{"formula": "the reaction BF3* → BF2* + F* on Rh(211)", "xc": "rev-vdW-DF2", "remark": "this method missed its lab check", "barrier height from the adsorbed reactant to the transition state [eV]": 0.66, "ETS relative to the gas-phase reactant [eV]": 0.40}
{"formula": "CH3CHO(a) → CH3CO(a) + H(a) on the Si-terminated (111) face of CoSi2", "xc": "RPBE//rev-vdW-DF2", "barrier height from the adsorbed reactant to the transition state [eV]": 0.66, "ETS relative to the gas-phase reactant [eV]": 0.48}
{"formula": "loss of one H atom from adsorbed HCN to the Ru(10-15) surface, leaving CN* and H*", "xc": "RPBE//rev-vdW-DF2", "barrier height from the adsorbed reactant to the transition state [eV]": 0.30, "ETS relative to the gas-phase reactant [eV]": -1.46}
{"formula": "the reaction CH2NH2* → CH2NH* + H* on Mo/Si-terminated tetragonal MoSi2(110)", "xc": "RPBE//rev-vdW-DF2", "barrier height from the adsorbed reactant to the transition state [eV]": 1.35}
{"formula": "the reaction PF2* → PF* + F* on Ir(111)", "xc": "rev-vdW-DF2", "remark": "this method missed its lab check", "barrier height from the adsorbed reactant to the transition state [eV]": 0.98}
{"formula": "dissociation of adsorbed SiH3F into adsorbed SiH3 and an adsorbed F atom on Si-terminated MnP-type RhSi(011) (axes b < a < c)", "xc": "r2SCAN+rVV10//rev-vdW-DF2", "remark": "the same calculation in rev-vdW-DF2 missed its lab check; only an estimate, as no saddle converged", "barrier height from the adsorbed reactant to the transition state [eV]": 0.32, "ETS relative to the gas-phase reactant [eV]": -0.57}
{"formula": "the reaction CNH* → CN* + H* on Si-terminated NbSi2(10-12)", "xc": "r2SCAN+rVV10//rev-vdW-DF2", "remark": "the same calculation in rev-vdW-DF2 missed its lab check; the surface itself rearranges", "barrier height from the adsorbed reactant to the transition state [eV]": 1.46}
{"formula": "Si2H6* dissociation to SiH3SiH2* + H* over Br-precovered (8.8 nm⁻²), Si-terminated C54-TiSi2(111)", "case": "cell cross-section 1.36 nm^2", "xc": "optB88-vdW//rev-vdW-DF2", "remark": "the same calculation in rev-vdW-DF2 missed its lab check on clean surfaces' barriers; the surface itself rearranges; the layer has a lower arrangement that the search missed; the search may have missed a lower arrangement of the layer; may include a further rebuilding of the surface; the layer is metastable", "barrier height from the adsorbed reactant to the transition state [eV]": 1.60}
{"formula": "SiClOC(CH3)(CHC(CH3)(O))* → acac* + SiCl* on the Si-terminated PtSi(011) surface (b < a < c)", "case": "acac: acetylacetonate", "xc": "RPBE//rev-vdW-DF2", "remark": "the barrier may be too low, as DFT didn't follow the whole path", "barrier height from the adsorbed reactant to the transition state [eV]": 1.19}
{"formula": "elementary step *BCl → *B + *Cl on W(110)", "xc": "r2SCAN+rVV10//rev-vdW-DF2", "remark": "the same calculation in rev-vdW-DF2 missed its lab check", "barrier height from the adsorbed reactant to the transition state [eV]": 0.54}
{"formula": "reaction Mo(CH2CHCH2)Cp(CO)2* → Mo(CH2CHCH2)Cp(CO)* + CO* on Mo(110) precovered with 1.1 (Cp) per nm²", "case": "cell cross-section 1.75 nm^2", "xc": "rev-vdW-DF2", "remark": "this method missed its lab check on clean surfaces' barriers; it may split as it lands", "barrier height from the adsorbed reactant to the transition state [eV]": 0.31}
{"formula": "surface reaction CH3NCH* → CH3NC* + H* on the Al-terminated γ-TiAl(110) surface", "xc": "rev-vdW-DF2", "remark": "this method missed its lab check", "barrier height from the adsorbed reactant to the transition state [eV]": 0.25}
{"formula": "Zn(C2H5)(acac)(ads) → Zn(C2H5)(ads) + acac(ads) on Cu(111)", "case": "acac: acetylacetonate", "xc": "r2SCAN+rVV10//rev-vdW-DF2", "remark": "the same calculation in rev-vdW-DF2 missed its lab check", "barrier height from the adsorbed reactant to the transition state [eV]": 0.32, "ETS relative to the gas-phase reactant [eV]": -1.36}
{"formula": "scission of chemisorbed SiO into O and Si adatoms on Si-terminated NiSi2(111)", "xc": "r2SCAN+rVV10//rev-vdW-DF2", "remark": "the same calculation in rev-vdW-DF2 missed its lab check", "barrier height from the adsorbed reactant to the transition state [eV]": 1.90, "ETS relative to the gas-phase reactant [eV]": -1.08}
{"formula": "the reaction Ru(CH3C(O)CC(CH3)O)(acac)(CO)2* → Ru(acac)(CO)2* + CH3C(O)CC(CH3)O* on Al-terminated RuAl(100)", "case": "acac: acetylacetonate", "xc": "r2SCAN+rVV10//rev-vdW-DF2", "remark": "the same calculation in rev-vdW-DF2 missed its lab check; a bond is so stretched that an adsorbate may be little more than its pieces; the barrier may be too low, as DFT didn't follow the whole path", "barrier height from the adsorbed reactant to the transition state [eV]": 0.73}
{"formula": "the reaction CH3C(CH2)N* → CH3C(CH)N* + H* on Co/Si-terminated CoSi(100)", "xc": "r2SCAN+rVV10//rev-vdW-DF2", "remark": "the same calculation in rev-vdW-DF2 missed its lab check; the energy of spin polarization is rev-vdW-DF2's; the slab's lower magnetic state isn't used", "barrier height from the adsorbed reactant to the transition state [eV]": 0.60}
{"formula": "reaction AlCpI* → Al(Cp)* + I* on Al/Co-terminated CoAl(110)", "xc": "RPBE//rev-vdW-DF2", "remark": "close to its periodic image, so may depend on the cell's size; an earlier saddle may be higher", "barrier height from the adsorbed reactant to the transition state [eV]": 0.68}
{"formula": "dissociation of adsorbed OH into adsorbed H and O on Al/Ir-terminated IrAl(110)", "xc": "optB88-vdW//rev-vdW-DF2", "remark": "the same calculation in rev-vdW-DF2 missed its lab check", "barrier height from the adsorbed reactant to the transition state [eV]": 0.86}
{"formula": "reaction cyclo[C(CH2CH3)CH2CH2CHCH]* → EtCpH* + H* on Ni/Si-terminated NiSi(111)", "case": "EtCpH: 1-ethylcyclopentadiene", "xc": "rev-vdW-DF2", "remark": "this method missed its lab check", "barrier height from the adsorbed reactant to the transition state [eV]": 1.26}
{"formula": "AlFI2(ads) → AlFI(ads) + I(ads) on RhAl(110) with mixed Al/Rh termination", "xc": "optB88-vdW//rev-vdW-DF2", "remark": "the same calculation in rev-vdW-DF2 missed its lab check; a bond is so stretched that an adsorbate may be little more than its pieces", "barrier height from the adsorbed reactant to the transition state [eV]": 0.16}
{"formula": "the reaction CH2CHC* → CHCHC* + H* on Al/Sc-terminated Al3Sc(111)", "xc": "optB88-vdW//rev-vdW-DF2", "remark": "the same calculation in rev-vdW-DF2 missed its lab check", "barrier height from the adsorbed reactant to the transition state [eV]": 0.55}
{"formula": "the reaction Al(CH3)3* → Al(CH3)2* + CH3* on Al-terminated θ-CuAl2(001) precovered with 6.8 CH3 per nm²", "case": "1.46 nm² cell", "xc": "RPBE//rev-vdW-DF2", "remark": "the surface itself rearranges; the layer rearranges into a higher form than its reference, and a lower one may exist; the reactant is unbound in this method, so this means little", "barrier height from the adsorbed reactant to the transition state [eV]": 2.19}
{"formula": "the reaction HCHO* → HCO* + H* on Si-terminated Mo3Si(110)", "xc": "r2SCAN+rVV10//rev-vdW-DF2", "remark": "the same calculation in rev-vdW-DF2 missed its lab check", "barrier height from the adsorbed reactant to the transition state [eV]": 0.62, "ETS relative to the gas-phase reactant [eV]": -0.76}
{"formula": "the reaction CH3OH* → CH3O* + H* on Co(0001)", "xc": "r2SCAN+rVV10//rev-vdW-DF2", "remark": "the same calculation in rev-vdW-DF2 missed its lab check", "barrier height from the adsorbed reactant to the transition state [eV]": 0.79, "ETS relative to the gas-phase reactant [eV]": 0.09}
{"formula": "Ti(NH2)I(ads) → Ti(NH2)(ads) + I(ads) on TiN(100) with mixed N/Ti termination", "xc": "RPBE//rev-vdW-DF2", "remark": "the top lies below the separated reactants or products", "barrier height from the adsorbed reactant to the transition state [eV]": 1.31}
{"formula": "Al(CH2CHCH2)I* → AlI* + CH2CHCH2* on Al/Ni-terminated NiAl(110)", "xc": "optB88-vdW//rev-vdW-DF2", "remark": "the same calculation in rev-vdW-DF2 missed its lab check; the saddle has no imaginary mode on a rigid slab", "barrier height from the adsorbed reactant to the transition state [eV]": 0.55}